First-principles data

GW (G0W0@PBE) gives triclinic AsCa2P7 in P1 a calculated smallest direct gap of 1.391 eV.